| Crystal | Space group | Case | Method | Computed smallest valence-to-conduction band gap at the same k-point [eV] |
|---|---|---|---|---|
| CLaLi3Se | P3m1, No. 156 | (11-20) surface plane, slab thickness = 10.1 Å | AM05 | 1.380 |